Computed values

Task: estimate the DFT (r2SCAN) result for the (10-12) surface of CaZnSn [P63mc] (ending in Zn over Sn and 2 Ca).
Answer: work function Φ 3.60 eV